{"compound": "nickel disilicide", "space_group": "Fm-3m, No. 225", "system": "interstitial hydrogen (H_i), another low-energy site, H coordinated by 1 Ni and 2 Si, 1.39 Å from the closest ideal Si lattice site", "method": "r²SCAN", "net Bader charge of hydrogen [e]": -0.67, "Bader atomic volume of hydrogen [Å3]": 4.9}